DFT results

We ran GGA-PBEsol on gallium substituting for zinc (Ga_Zn) (site 4 of 5) in trigonal manganese zinc oxide MnZn5O6 (space group P3m1, no. 156) (20% Ga doping) and found that its density of states within about 0.4 eV of the Fermi level is 0.101 states/eV per atom, its spin polarisation near the Fermi level is 18.66 %, its net spin moment of the cell is 5.002 μB and its largest spin moment on one atom is 4.364 μB. We ran GGA-PBE on the (001) surface plane of rocksalt tin arsenide (space group Fm-3m, no. 225) (film thickness 11.4 Å) and found that its work function is 4.54 eV.